Simulation summary

With a collision-limit estimate on ωB97M(2)//PBE0-D3(BJ), we obtain for the gas-phase reaction GeMe2Cl2 → GeMe2Cl + Cl (remark: not checked against measurements) an upper limit of log10 k∞ (k∞ in s⁻¹) at 200 °C of -29.0, an upper limit of log10 k∞ (k∞ in s⁻¹) at 300 °C of -20.9 and an upper limit of log10 k∞ (k∞ in s⁻¹) at 400 °C of -15.2.

Calculations on the gas-phase reaction SiMe3(vinyl) → SiMe3 + vinyl with a collision-limit estimate on r²SCAN-D4//PBE0-D3(BJ) (remark: not checked against measurements) yield an upper limit of log10 k∞ (k∞ in s⁻¹) at 200 °C of -23.5, an upper limit of log10 k∞ (k∞ in s⁻¹) at 300 °C of -16.0 and an upper limit of log10 k∞ (k∞ in s⁻¹) at 400 °C of -10.8.

With a collision-limit estimate on r²SCAN-D4//PBE0-D3(BJ), we obtain for the gas-phase reaction [In(NCO)3]2 → 2 In(NCO)3 (remark: not checked against measurements) an upper limit of log10 k∞ (k∞ in s⁻¹) at 200 °C of -0.5, an upper limit of log10 k∞ (k∞ in s⁻¹) at 300 °C of 2.8 and an upper limit of log10 k∞ (k∞ in s⁻¹) at 400 °C of 5.2.

With a collision-limit estimate on ωB97M(2)//PBE0-D3(BJ), we obtain for the gas-phase reaction InCl2(NEt2) → InCl2 + NEt2 (remark: not checked against measurements) an upper limit of log10 k∞ (k∞ in s⁻¹) at 200 °C of -7.3, an upper limit of log10 k∞ (k∞ in s⁻¹) at 300 °C of -2.6 and an upper limit of log10 k∞ (k∞ in s⁻¹) at 400 °C of 0.6.

With a collision-limit estimate on CCSD(T)//PBE0-D3(BJ), we obtain for the gas-phase reaction PbI4 → PbI3 + I (remark: not checked against measurements) an upper limit of log10 k∞ (k∞ in s⁻¹) at 200 °C of 1.3, an upper limit of log10 k∞ (k∞ in s⁻¹) at 300 °C of 4.2 and an upper limit of log10 k∞ (k∞ in s⁻¹) at 400 °C of 6.2.

With a collision-limit estimate on r²SCAN-D4//PBE0-D3(BJ), we obtain for the gas-phase reaction GaBr3(AsH3) → GaBr3 + AsH3 (remark: not checked against measurements) an upper limit of log10 k∞ (k∞ in s⁻¹) at 200 °C of 12.0 and an upper limit of log10 k∞ (k∞ in s⁻¹) at 300 °C of 12.9.

With a collision-limit estimate on ωB97M-V//PBE0-D3(BJ), we obtain for the gas-phase reaction ZnCl(OMe) → Zn(OMe) + Cl (remark: not checked against measurements) an upper limit of log10 k∞ (k∞ in s⁻¹) at 200 °C of -31.4, an upper limit of log10 k∞ (k∞ in s⁻¹) at 300 °C of -23.0 and an upper limit of log10 k∞ (k∞ in s⁻¹) at 400 °C of -17.1.

Calculations on the gas-phase reaction GaCl2(NH2) → GaCl(NH2) + Cl with a collision-limit estimate on PBE0-D3(BJ) (remark: not checked against measurements) yield an upper limit of log10 k∞ (k∞ in s⁻¹) at 200 °C of -28.8, an upper limit of log10 k∞ (k∞ in s⁻¹) at 300 °C of -20.8 and an upper limit of log10 k∞ (k∞ in s⁻¹) at 400 °C of -15.2.

With a collision-limit estimate on CCSD(T)//PBE0-D3(BJ), we obtain for the gas-phase reaction GaCl3(NCMe) → GaCl3 + MeCN (NCMe: acetonitrile) (remark: not checked against measurements) an upper limit of log10 k∞ (k∞ in s⁻¹) at 200 °C of 7.7, an upper limit of log10 k∞ (k∞ in s⁻¹) at 300 °C of 9.4 and an upper limit of log10 k∞ (k∞ in s⁻¹) at 400 °C of 10.6.

With a collision-limit estimate on PBE0-D3(BJ), we obtain for the gas-phase reaction Cu(OAc)2 → Cu(OAc) + OAc (remark: not checked against measurements) an upper limit of log10 k∞ (k∞ in s⁻¹) at 200 °C of -18.7, an upper limit of log10 k∞ (k∞ in s⁻¹) at 300 °C of -12.0 and an upper limit of log10 k∞ (k∞ in s⁻¹) at 400 °C of -7.2.

With a collision-limit estimate on PBE0-D3(BJ), we obtain for the gas-phase reaction ZrCl4(OH2) → ZrCl4 + H2O (remark: not checked against measurements) an upper limit of log10 k∞ (k∞ in s⁻¹) at 200 °C of 9.9, an upper limit of log10 k∞ (k∞ in s⁻¹) at 300 °C of 10.9 and an upper limit of log10 k∞ (k∞ in s⁻¹) at 400 °C of 11.6.

With a collision-limit estimate on ωB97M(2)//PBE0-D3(BJ), we obtain for the gas-phase reaction VF → V + F (remark: not checked against measurements; a ground state's spin is unsure) an upper limit of log10 k∞ (k∞ in s⁻¹) at 200 °C of -44.4, an upper limit of log10 k∞ (k∞ in s⁻¹) at 300 °C of -34.0 and an upper limit of log10 k∞ (k∞ in s⁻¹) at 400 °C of -26.6.

With a collision-limit estimate on ωB97M-V//PBE0-D3(BJ), we obtain for the gas-phase reaction Si(OH)2 → Si(OH) + OH (remark: not checked against measurements) an upper limit of log10 k∞ (k∞ in s⁻¹) at 200 °C of -40.5, an upper limit of log10 k∞ (k∞ in s⁻¹) at 300 °C of -30.3 and an upper limit of log10 k∞ (k∞ in s⁻¹) at 400 °C of -23.2.

Calculations on the gas-phase reaction MgCl(NiPr2) → MgCl + NiPr2 with a collision-limit estimate on PBE0-D3(BJ) (remark: not checked against measurements) yield an upper limit of log10 k∞ (k∞ in s⁻¹) at 200 °C of -12.5, an upper limit of log10 k∞ (k∞ in s⁻¹) at 300 °C of -7.1 and an upper limit of log10 k∞ (k∞ in s⁻¹) at 400 °C of -3.3.

With a collision-limit estimate on r²SCAN-D4//PBE0-D3(BJ), we obtain for the gas-phase reaction GeMe3F → GeMe3 + F (remark: not checked against measurements) an upper limit of log10 k∞ (k∞ in s⁻¹) at 200 °C of -43.8, an upper limit of log10 k∞ (k∞ in s⁻¹) at 300 °C of -33.1 and an upper limit of log10 k∞ (k∞ in s⁻¹) at 400 °C of -25.6.

With a collision-limit estimate on PBE0-D3(BJ), we obtain for the gas-phase reaction YCp3(AsH3) → YCp3 + AsH3 (remark: not checked against measurements) an upper limit of log10 k∞ (k∞ in s⁻¹) at 200 °C of 12.8.